optB88-vdW on rev-vdW-DF2 geometries predicts that an ordered monolayer of the thiol C6H6S (R-SH → RS* + H*, R = phenyl, H* on a surface anion) on unpassivated (110) face of rutile-structured SnO₂ (remark: this kind of calculation missed its lab check; sensitive to the slab's thickness) has a surface density that minimises the energy per adsorbed molecule (2.33, 3.11 and 4.66 compared) of 2.33 molecules/nm². RPBE//rev-vdW-DF2 gives the reaction Co(acac)3* → Co(CH3C(O)CHC(CH2)O)(acac)2* + H* on Co/Si-terminated CoSi(100) precovered with 5.1 Cl per nm² (1.56 nm² cell, acac: acetylacetonate) an apparent activation energy relative to the gas-phase reactant of 5.47 eV. r2SCAN gives an O atom (bonded to 3 In; 1.91 Å from the defect) at interstitial H (charge +1; as a hydroxyl; nearest metals In at 2.4 Å, In at 2.6 Å, Zn at 2.8 Å, In at 2.8 Å and In at 2.8 Å) in amorphous In-Zn oxide (In:Zn = 5:1) (remark: not checked against measurements; a learned potential made the glass; without the cell's charged background, about 0.2 eV higher per unit of positive charge; with the core hole its sign may differ) an initial-state ΔBE(O 1s) vs. the O mean in the defect-free film of -0.18 eV and an initial-state ΔBE(O 1s) vs. the same atom without the defect of 0.19 eV. optB88-vdW//rev-vdW-DF2 predicts that the dissociation of adsorbed Si₃H₈ into adsorbed SiH₃SiHSiH₃ and adsorbed H on the Si-terminated (011) surface of IrSi (b < a < c setting) precovered with 5.1 F per nm² (1.57 nm² cell) (remark: the same calculation in rev-vdW-DF2 missed its lab check on clean surfaces' barriers; any barrier to entering the layer is left out; the saddle is mainly another motion than the bond's breaking) has an apparent activation energy relative to the gas-phase reactant of -0.95 eV. rev-vdW-DF2 gives the reaction Ir(CH2CHCH2)* + H* → Ir* + CH3CHCH2* on Ir(100) (remark: this method missed its lab check; the saddle is only one stage's, and another may be higher; DFT didn't follow the whole path; an earlier saddle may be higher) an activation energy E_a (reference: reactants adsorbed separately) of 1.12 eV. binary-encounter-Bethe (BEB) theory on G0W0 levels//ωB97X-D3(BJ) predicts that gaseous MoF3(NH2) (name: amidotrifluoromolybdenum) (remark: not checked against measurements) has a Maxwellian electron-impact ionization rate coefficient at T_e = 2 eV of 1.8e-16 m³/s, a Maxwellian electron-impact ionization rate coefficient at T_e = 3 eV of 1.5e-15 m³/s, a Maxwellian electron-impact ionization rate coefficient at T_e = 5 eV of 1.1e-14 m³/s and a Maxwellian electron-impact ionization rate coefficient at T_e = 10 eV of 6.1e-14 m³/s. r²SCAN on HSE06 geometries gives the Ti–N complex (Ti(Hf)–Nᵢ) in monoclinic HfO₂ (charge +2, spin 1/2, about C1 symmetry, nucleus: Hf with 7 O at 2.03 to 2.43 Å, 3.23 Å from the atom with the most spin) (remark: the isotropic part lacks core polarization) an isotropic hyperfine coupling constant of ¹⁷⁷Hf of 14.3 MHz and a ¹⁷⁷Hf anisotropic hyperfine parameter b (A∥ = a + 2b) of 1.33 MHz. PBEsol + non-self-consistent spin-orbit coupling on rescaled r²SCAN geometries gives a free-standing 0.94 nm diameter [001] nanowire of Al3Hf [I4/mmm] (D022 structure, 36 atoms per repeat, as Al27Hf9, 300 K, current along the wire) (remark: not checked against measurements; partly reconstructed from the ideal cut; a lower structure may have been missed) a Sharvin conductance of 2.05 G₀, a Sharvin conductance per unit cross section G_Sh/A of 0.230 ×10¹⁵ S/m², a ballistic conductance per area normalized to the bulk value of 0.489 and a σ/σ_bulk in the constant relaxation time approximation with τ = τ_bulk of 0.136. HSE06 on r²SCAN geometries predicts that AlAs (F-43m) with C replacing 3.12% of the As atoms (6.8×10²⁰ cm⁻³) (periodic array of neutral dopants, at the undoped r2SCAN lattice, no spin-orbit coupling) (remark: this method missed its lab check) has an optical effective mass m*_opt (undoped host, rigid bands, same hole concentration) of 0.531 m₀ and an unscreened plasma energy of the undoped host in the rigid-band approximation at the same hole concentration of 1.33 eV. r²SCAN-D4/SMD//B3LYP-D4 with 12 explicit outer waters gives the aqueous half-reaction [Cu(C6H6NO6)(H2O)2]⁻ + e⁻ ⇌ [Cu(C6H6NO6)(H2O)]²⁻ + H2O (ligand, in any protonation state: nitrilotriacetate) (remark: the method's mean absolute error on like measurements is 0.30 V) a standard reduction potential E° versus the standard hydrogen electrode of -0.63 V. LC-ωPBE-D3(BJ)/SMD//B3LYP-D4 gives the Si-Si bond oxidation of SiF₃-Si(SiH₃)₂GeH₃ (SiGe cluster model) by peracetic acid in aqueous solution (3 further explicit waters, etchant at 1 mol/L, multistep oxidation) (remark: this method missed its lab check) a reactant-complex free energy at 25 °C, referenced to the free reactants of 28.3 kJ mol⁻¹, an activation free energy ΔG‡ from the isolated reactants to TS1 at 25 °C (H transfer with formation of the Si-O bond) of 31.3 kJ mol⁻¹, a ΔG_IM relative to the sum of the isolated reactants (adduct intermediate, T = 25 °C) of 25.5 kJ mol⁻¹, a second transition-state free energy at 25 °C for silicon–oxygen bond formation with hydrogen transfer and cleavage of the Si–Si and O–O bonds, referenced to infinitely separated reactants of 59.0 kJ mol⁻¹ and a ΔG of the product complex vs. separated reactants (25 °C) of -484.3 kJ mol⁻¹. HSE06 gives Ni incorporated on the La sublattice in A-type La₂O₃ (net spin 1 μB at charge -2 and 0 μB at charge -3) (remark: it has rearranged away from the named sites; a lower electronic state was found; the carrier changes its orbital on the way; such barriers missed their lab check, and real ones can be far lower) a classical electron capture barrier at charge -2 from the configuration coordinate diagram of 0.12 eV and an E_b (Marcus), electron capture, q = -2 of 0.07 eV. RPBE on r²SCAN geometries gives interstitially incorporated Ta in amorphous Mo₂C (relaxed from the largest voids, mean over sites) (remark: the same calculation in r2SCAN missed its lab check; a learned potential made the glass; other atoms move most in some hops; some hops don't start from their lowest state; single hops understate the barrier to diffusion) an E_m of the easiest single hop of 2.10 eV and a solution energy at the transition state of the lowest-barrier hop (bulk Ta reference) of 2.93 eV. r2SCAN predicts that an O atom (bonded to 2 Ga and 1 Zn; 2.92 Å from the defect) at an O vacancy (charge 0; the missing O was bonded to 3 Ga; nearest metals Ga at 1.6 Å, Ga at 1.7 Å, Zn at 3.4 Å, Zn at 3.4 Å and Ga at 3.5 Å) in amorphous Ga-Zn oxide (Ga:Zn = 2:1) (remark: such values missed their lab check; a learned potential made the glass; includes a lasting rearrangement of the glass; the sign means little, as η is near 1) has a NQCC C_Q for ¹⁷O of -4.36 MHz and an electric field gradient asymmetry parameter of 0.94. r2SCAN gives an In atom (neighbours O at 2.18, 2.19, 2.19, 2.21 and 2.23 Å; H at 1.96 Å; nearest metal In at 3.05 Å; 1.96 Å from the defect) at interstitial H (charge -1; as H on metal; nearest metals In at 2.0 Å, In at 2.0 Å, Zn at 2.6 Å, Zn at 3.0 Å and Ga at 3.2 Å) in amorphous oxide with a metal composition of In:Ga:Zn = 5:1:3 (remark: not checked against measurements; a learned potential made the glass; usually not the lowest form at this charge; without the cell's charged background, about 0.2 eV higher per unit of positive charge; with the core hole its sign may differ) an initial-state ΔBE(In 1s) vs. the In mean in the defect-free film of 0.20 eV and an initial-state ΔBE(In 1s) vs. the same atom without the defect of -0.12 eV. dielectric-dependent range-separated hybrid r²SCAN predicts that Pd interstitial within a freestanding 2H-MoSe₂ monolayer (remark: the same atoms are lower as another defect; a charge is only barely stable; such values missed their lab check) has a (2+/+) defect level above the top of the valence band of 0.11 eV, a (2+/+) defect level below the bottom of the conduction band of 2.33 eV and a vacuum-aligned ε(+2/+1) of -5.88 eV. r²SCAN ΔSCF on HSE06 geometries gives a Si atom (bonded to 3 C at 1.87 to 1.98 Å; 1.9 Å from the defect's centre; 3.1 Å into the 4H-SiC from the interface at the Si face (0001) of 4H-SiC) at a C vacancy (charge 0; 1.3 Å into the 4H-SiC from the interface at the Si face (0001) of 4H-SiC) in a stack of 4H-SiC with SiO₂ films on its polar faces (remark: atoms' shifts narrowly missed their lab check; one small model of the interface; atoms move off their sites; the frozen core made Si's shifts 12% too large in test molecules) a Si 2p XPS chemical shift from the mean binding energy in the defect-free 4H-SiC interior of -0.55 eV. HSE06 ΔSCF on r²SCAN+rVV10 geometries gives an O atom (in ClMoO2; bonded to Mo, and to Y of the surface) of reacted MoO2Cl2 (split into ClMoO2 (on O and Y) and Cl (on Y)) on bixbyite-phase Y₂O₃(111) after hydroxylation, with 3.1 OH/nm² in bridging positions (coverage 0.52 per nm²) (remark: its lab check passed, but had no case like this; other products may be lower) an O 1s BE (vs. E_vac of the adsorbate-free surface, one-point calibration to experiment) of 534.16 eV and an E_B(O 1s) − E_B(substrate O 1s) of 1.35 eV. RPBE on rescaled r²SCAN geometries gives C trapped at a vacancy of N in Ta5N6 [P63/mcm] (C next to 5 Ta and 1 N, including the vacancy's formation, C taken from CH4 with release of H2, removed N referred to the pure element) (remark: not checked against measurements; the real crystal is probably full of vacancies, unlike this ideal one) an energy of solution ΔE_sol (ZPE not included) of 2.00 eV and a ZPE-corrected solution energy (ZPE from r2SCAN) of 1.48 eV. HSE06 gives a Ga dangling bond with N_3 back-bonding and an added H, near the HfO₂-on-GaN(0001) interface (0.7 Å into the GaN from interface 1, the Ga face, (0001), of GaN against HfO2) (remark: one site in one model; a lower structure may be missing; a form with H as a separate proton is probably lower; not checked against measurements) a H binding energy (positive if bound) relative to interstitial H 5.1 Å into GaN, Fermi level at the GaN VBM of -2.94 eV. RPBE on rescaled r²SCAN geometries gives He trapped at a vacancy of N in TaN [P-62m] (remark: not checked against measurements) a base-10 logarithm of the number of vacancies per host atom needed to bind half of the helium atoms at 100 °C of -14.5, a base-10 logarithm of the number of vacancies per host atom needed to bind half of the helium atoms at 400 °C of -8.2 and a base-10 logarithm of the number of vacancies per host atom needed to bind half of the helium atoms at 800 °C of -5.2. HSE06 predicts that a V_O–H pair near the SiO₂/GaN heterointerface on the polar faces (1.2 Å into the amorphous SiO2 from interface 1, the Ga face, (0001), of GaN against SiO2) (remark: one site in one model; includes a wider rearrangement of the stack; not checked against measurements) has an energy required to remove the H atom to a free neutral atom at fixed defect charge +1 of 3.47 eV and a binding energy with respect to free atomic hydrogen for a Fermi level at the GaN conduction-band edge (positive means favourable) of 2.93 eV. r2SCAN gives a Ga atom (bonded to 4 O; 3.13 Å from the defect) at an O vacancy holding two H (charge 0; as two H on metals; the missing O was bonded to 3 Ga and 1 Zn; nearest metals Ga at 1.7 Å, Ga at 2.0 Å, Ga at 2.4 Å, Zn at 2.7 Å and Ga at 3.5 Å) in amorphous oxide with a metal composition of In:Ga:Zn = 1:4:1 (remark: not checked against measurements; a learned potential made the glass; with the core hole its sign may differ) an initial-state ΔBE(Ga 1s) vs. the Ga mean in the defect-free film of 0.54 eV and an initial-state ΔBE(Ga 1s) vs. the same atom without the defect of 0.26 eV. PBEsol predicts that B and Y co-doped wurtzite AlN (4.17% and 4.17% of cation sites, respectively) (stress-free, one quasi-random Al44B2Y2N48 cell, lowest unconstrained path found for polarization reversal in 48 formula units) (remark: not checked against measurements) has a polarization switching barrier of 75.7 meV per formula unit.